DFT results

## rhombohedral Bi3 Mn2 (space group R-3c, No. 167), (0001) facet, thickness t = 8.7 Å
PBEsol results
net magnetic moment: 1.3 μB per atom

## tetragonal Co4 Ni1 (space group I4/m, No. 87)
rev-vdW-DF2 results
net magnetic moment: 1.4 μB per atom

## cubic Rh1 Sb1 V1 (space group F-43m, No. 216), (110) facet, thickness t = 10.6 Å
LDA results
net magnetic moment: 0.3 μB per atom

## orthorhombic Co2 Ni1 Rb2 S4 (space group Fmmm, No. 69)
HSE12s results
net magnetic moment: 0.2 μB per atom